Calculated properties

1. Zr₂Ti₂CrN₅ (I4mm), neutral titanium vacancy (site 1 of 2), 50-atom supercell: r2SCAN+rVV10 (remark: not the ground state) electronic density of states near the Fermi level (within about 0.4 eV) 0.317 states/eV per atom, spin polarization P close to the Fermi level 1.59 %, largest local magnetic moment (spin contribution) 2.579 μ_B
2. TiAlN₂ (I4̄2d): GGA-PBEsol electronic density of states near the Fermi level (within about 0.4 eV) 0.529 states/eV per atom